| Formula | Method | Spin moment per Hf atom [μB] | Spin moment per Co atom [μB] |
|---|---|---|---|
| cubic Laves phase HfCo$_{2}$ | RPBE | 0.17 | 0.92 |